First-principles data

Compound	Symmetry	Case	Method	Remark	Result
B₅P₂AsBi₂	P1	-	HSE03	-	volume 14.9 Å³/atom
Zr₃AlC₂ MAX phase	-	Ge dopant on a C site (Ge_C), 6.25% Ge doping	DFT-PBEsol	-	density of states within about 0.4 eV of the Fermi level 0.323 states/eV per atom
Ga2SeS	Imm2	-	rev-vdW-DF2	-	hole mass (harmonic mean over directions) 0.298 m_e
NaGaTe₂	I4̄2d	Bi dopant on a Te site (Bi_Te), 1 of 16 replaced	SOGGA	doubtful: it relaxed to a cell whose proportions differ from the given one's by over 8%	net spin moment of the cell 0.749 μB; largest spin moment on one atom 0.265 μB
SrPd₂GeP	I4mm	neutral P vacancy (V_P), 25 atoms per supercell, pure elements as reference	DFT-r2SCAN	-	formation energy 2.02 eV
Li₃VS₃Se	R3m	-	DFT-PBEsol	doubtful: two programs disagree under PBEsol	volume 26.1 Å³/atom
WNbS₄	P6̄m2	neutral W vacancy (V_W), periodic cell with 24 atoms	rev-vdW-DF2	-	density of states within about 0.4 eV of the Fermi level 0.677 states/eV per atom
HfTaNi₆	P6̄m2	neutral Ni vacancy (V_Ni) (site 2 of 2), periodic cell with 24 atoms	vdW-DF-cx	-	density of states within about 0.4 eV of the Fermi level 0.512 states/eV per atom
Mg₁₄InSn	P4/mmm	neutral Mg vacancy (V_Mg) (site 3 of 5), 32 atoms per supercell, pure elements as reference	MACE-MPA-0 (machine-learned potential)	-	formation energy 0.53 eV
CaMgIn	Pnma	neutral Ca vacancy (V_Ca), periodic cell with 24 atoms	DFT-r2SCAN	-	mean outward shift of the defect site's first shell of neighbours -0.009 Å; largest shift of a host atom 0.148 Å
Ir3Si	I4/mcm	Ta substituting for Ir (13-fold site), 1 in 24	r2SCAN+SOC	-	density of states within about 0.4 eV of the Fermi level 0.503 states/eV per atom
Ba2Sr3Pd	Immm	(100) surface, 8.8 Å film	DFT-r2SCAN	-	mean distance to the nearest neighbour 3.438 Å; distance between the film's outermost nuclei 6.871 Å; shortest distance between two atoms 2.953 Å
La₅Sn₂Ge	Pbam	-	DFT-PBEsol	-	volume 31.6 Å³/atom
Zr3Nb2N5	C2/m	(100) surface, 18.4 Å film	HISS	-	work function 4.71 eV
Hf₂TiRh₃ (110) surface	P4/mmm	thickness t = 8.7 Å	DFT-HSE06	doubtful: it includes the strain energy of another functional's geometry	surface energy 1.66 J/m2
Mn5FeGe3	P63/mcm	neutral Ge vacancy, 36-atom cell, from the pure elements	DFT-HSE06	doubtful: it includes the strain energy of another functional's geometry	formation energy 0.00 eV